DFT results

## clean distorted cubic-phase TaN(100), reaction MoOF4 → MoF4* + O*, 1.54 nm² cell
r2SCAN+rVV10 results
remark: this method missed its lab check on barriers; a lower path may exist; a structure isn't fully relaxed; the ideal slab's distortion is peculiar to this cell
activation barrier relative to the adsorbed state: 1.31 eV
energy of the transition state with respect to the separated reactants: -5.25 eV

## a-HfO2 slab with 6.7 surface OH per nm², reaction C7H18NO3Si* + H* → C7H19NO3Si at a full inhibitor layer of (3-aminopropyl)triethoxysilane (bound by APTES + H* → SiC7H18NO2* + C2H6O; 1.7 per nm²), 1.19 nm² cell
ωB97M-V//r2SCAN+rVV10 results
remark: r2SCAN+rVV10 missed its lab check on layers' densities and losses; one patch of a glass that a learned potential made; the reference surface relaxed to a lower form
activation energy barrier: 1.49 eV
energy change of reaction, with the products still adsorbed: 1.29 eV
energy of reaction to the separated products: 4.36 eV
ΔE_des (gaseous product): 3.07 eV

## Co(0001) (clean surface), reaction C4H7O* → C3H7* + CO* at a full inhibitor layer of butanal (bound by butanal → C4H7O* + ½ H2; 6.1 per nm²), 1.47 nm² cell
rev-vdW-DF2//r2SCAN+rVV10 results
remark: r2SCAN+rVV10 missed its lab check on layers' densities and losses
activation energy barrier: 1.12 eV

## Ru(0001) (clean surface), reaction 2 SiC4H11O3* → SiC4H12O3* + C4H9 + SiHO3* at a full inhibitor layer of butyltrihydroxysilane (bound by Si(nBu)(OH)3 → SiC4H11O3* + ½ H2; 5.1 per nm²), 1.57 nm² cell
optB88-vdW//r2SCAN+rVV10 results
remark: r2SCAN+rVV10 missed its lab check on layers' densities and losses
activation energy barrier: 2.63 eV

## pristine (100) surface of TiN, reaction SiH3(NSi2H6) → SiH2(NSi2H6)* + H* at a full inhibitor layer of aniline (bound by aniline → C6H6N* + ½ H2; 4.5 per nm²), 1.78 nm² cell
rev-vdW-DF2//r2SCAN+rVV10 results
remark: not checked against measurements; its electronic state is in doubt
activation barrier relative to the adsorbed state: 1.89 eV

## a-Si3N4 with 4.3 F/nm² and 4.3 NH/nm², reaction F* + Hf(MeCp)2Me(OMe) → OMe* + Hf(MeCp)2MeF (Hf(MeCp)2Me(OMe) = methoxo(methyl)bis(methylcyclopentadienyl)hafnium), 1.16 nm² cell
r2SCAN+rVV10 results
remark: this method missed its lab check on barriers; a higher saddle may lie on the way; its edge-sharing tetrahedra may be unusually reactive; one patch of a glass that a learned potential made; the slab has a lower form
activation barrier relative to the adsorbed state: 1.07 eV
energy of the transition state with respect to the separated reactants: 0.04 eV

## Si(100)-(2×1), with one H on each dimer atom, carrying the product of Si-H* + Ru(EtCp)(dmpd) → Si-Ru(EtCp)* + Hdmpd, reaction Ru(EtCp)* + H2 → RuH* + EtCpH, 1.18 nm² cell
rev-vdW-DF2//r2SCAN+rVV10 results
remark: not checked against measurements; the reference surface relaxed to a lower form; the saddle may be that of another motion
activation barrier relative to the adsorbed state: 0.43 eV
energy of the transition state with respect to the separated reactants: 0.16 eV
largest local barrier along the path, from an on-path minimum: 0.98 eV

## amorphous WO3 with 4.1 OH per nm² (a model of tungsten's native oxide), carrying the product of O-H* + Ru(cymene)(chd) → O-Ru(chd)(cymene·H)*, reaction Ru(chd)(cymene·H)* + H2 → RuH(chd)* + cymene·H2 (with further changes of bonds), 1.46 nm² cell
optB88-vdW//r2SCAN+rVV10 results
remark: not checked against measurements; a lower path may exist; one patch of a glass that a learned potential made
activation barrier relative to the adsorbed state: 1.07 eV
energy of the transition state with respect to the separated reactants: 0.97 eV

## amorphous MoO3 with 4.1 OH per nm² (a model of molybdenum's native oxide), reaction C6H11* + H2O → C6H12O + H* at a full inhibitor layer of 3-hexyne (bound by hexyne + H* → C6H11*; 2.7 per nm²), 1.46 nm² cell
HSE06-D3(BJ)//r2SCAN+rVV10 results
remark: r2SCAN+rVV10 missed its lab check on layers' densities and losses; a higher saddle may lie on the way; an unconfirmed saddle; one patch of a glass that a learned potential made
activation barrier relative to the adsorbed state: 1.77 eV
energy of the transition state with respect to the separated reactants: 1.02 eV

## bare W(110), reaction MoCl5 → MoCl4* + Cl* at a full inhibitor layer of phenylphosphonic acid (bound by PhPO3H2 → PC6H6O3* + ½ H2; 2.0 per nm²), 1.48 nm² cell
r2SCAN+rVV10 results
remark: not checked against measurements; from a constrained structure, not a true saddle; the adsorbed precursor is ionized, so this holds only at about one per cell
activation barrier relative to the adsorbed state: 2.48 eV

## Cu(111) (clean surface), reaction Si(OH)(OtBu)3 → C12H27O4Si* + H* (by C-H scission; Si(OH)(OtBu)3 = tris(tert-butoxy)(hydroxy)silane), 1.48 nm² cell
rev-vdW-DF2//r2SCAN+rVV10 results
remark: r2SCAN+rVV10 missed its lab check on barriers
activation barrier relative to the adsorbed state: 1.55 eV
energy of the transition state with respect to the separated reactants: 0.61 eV

## bare amorphous Al2O3, reaction Ru(tmm)(CO)3 → Ru(tmm)(CO)2* + CO (Ru(tmm)(CO)3 = tricarbonyl(trimethylenemethane)ruthenium), 1.11 nm² cell
HSE06-D3(BJ)//r2SCAN+rVV10 results
remark: r2SCAN+rVV10 missed its lab check on barriers; one patch of a glass that a learned potential made; the adsorbed molecule has a nearly broken bond
activation barrier relative to the adsorbed state: 1.32 eV

## amorphous SiO2 with 4.1 OH per nm², carrying the product of O-H* + Mo(MeCp)(CO)2(NO) → O-Mo(CO)2(NO)* + MeCpH, reaction Mo(CO)2(NO)* + H2 → Mo(CO)(NO)(H2)* + CO, 1.45 nm² cell
r2SCAN+rVV10 results
remark: not checked against measurements; one patch of a glass that a learned potential made; the saddle may be that of another motion; the slab has a lower form
activation barrier relative to the adsorbed state: 1.64 eV
energy of the transition state with respect to the separated reactants: 1.33 eV

## Si-OH/Ge-H-terminated Si0.5Ge0.5(100), every dimer having OH on its Si and H on its Ge, on alternate sides of the row, reaction Ge-H* + MoOCl4 → Ge-Cl* + MoHOCl3, 1.22 nm² cell
rev-vdW-DF2//r2SCAN+rVV10 results
remark: r2SCAN+rVV10 missed its lab check on barriers; an electron probably moves on adsorption; one random arrangement of the alloy
activation barrier relative to the adsorbed state: 1.00 eV

## disordered RuO2 layer on Ru(0001), with 3.8 OH per nm² (a model of ruthenium's native oxide), reaction O-H* + Ru(EtCp)2 → O-Ru(EtCp)* + EtCpH (Ru(EtCp)2 = bis(ethylcyclopentadienyl)ruthenium), 1.57 nm² cell
optB88-vdW//r2SCAN+rVV10 results
remark: r2SCAN+rVV10 missed its lab check on barriers; a lower path may exist; its electronic state is in doubt; one patch of a glass that a learned potential made
activation barrier relative to the adsorbed state: 1.40 eV
energy of the transition state with respect to the separated reactants: 0.09 eV

## wurtzite CoO(0001) with 5.7 bridging OH per nm² (a model of cobalt's native oxide), reaction Mo(cht)(CO)3 → C10H7MoO3* + H* (by C-H scission, and then H2O leaves to the gas, taking the surface's OH with it; Mo(cht)(CO)3 = tricarbonyl(cycloheptatriene)molybdenum), 1.40 nm² cell
r2SCAN+rVV10 results
remark: this method missed its lab check on barriers; a lower path may exist; includes a rearrangement of the surface; the adsorbed molecule has a nearly broken bond
activation barrier relative to the adsorbed state: 1.54 eV